At the r²SCAN+rVV10 level, the (110) face of As3In5S3 (No. 25) shows a surface energy σ of 0.7 J m⁻².

According to DFT (r2SCAN), Sr2NbN3 (C2/c) has a ΔH_f of -1.3 eV/atom.